Ir(C<sub>2</sub>H<sub>4</sub>)* → Ir* + C<sub>2</sub>H<sub>4</sub>* on Ir(111) with 5.8 preadsorbed N atoms per nm², A = 1.03 nm² | optB88-vdW//rev-vdW-DF2 (remark: this method puts whole depositions too far uphill) | reaction energy (each species adsorbed separately) 0.55 eV